DFT results

We ran MACE-MPA-0 (machine-learned potential) on NbAlN2 in R-3m and found that its cell volume per atom is 9.7 Å^3/atom. We ran MACE-MPA-0+D3(BJ) (machine-learned potential) on HfSi2N4 in Pm and found that its cell volume per atom is 12.1 Å^3/atom.